- GeSi3O8 [Immm], Al substitutional on Si (Al_Si) (site 2 of 2), site fraction 1/9: DFT-PBE calculated width of the largest electronic gap close to EF 3.480 eV, calculated energy gap between occupied and unoccupied states 0.000 eV
- GeHfN2O [Cm]: SCAN (remark: doubtful: it includes the strain energy of another functional's geometry) formation enthalpy -1.47 eV per atom
- CaMnSi [P4/nmm], (100) slab, film 9.7 angstroms in thickness: DFT-PBEsol average DOS within approximately ±0.2 eV of the Fermi level 0.733 states/eV per atom, DOS spin polarization near EF -10.81 %, maximum atom-resolved spin moment 2.229 μB
- Zn2SSe [P3m1], Cu substitutional on Zn (Cu_Zn) (next to 3 S and 1 Se), doped at 1 in 18, biaxially strained by +3% in the (0001) plane: DFT-r2SCAN (remark: doubtful) net spin magnetic moment per cell 0.979 μB, maximum atom-resolved spin moment 0.341 μB
- tetragonal WSi2 [I4/mmm], Sn substitutional on Si (Sn_Si), site fraction 1/18: PET-OMat-S (machine-learned potential) substitution energy E_sub 2.24 eV
- YNiSb [F-43m]: DFT-PBEsol electron effective mass 0.76 mₑ
- WMo3N2 [Imm2], (100) surface, 6.3 Å film: RPBE (remark: doubtful) average DOS within approximately ±0.2 eV of the Fermi level 0.657 states/eV per atom
- In3GaTe4 [P-1], (010) slab, film 20.9 angstroms in thickness: rev-vdW-DF2 (remark: doubtful: it includes the strain energy of another functional's geometry) surface energy per unit area 0.36 J m-2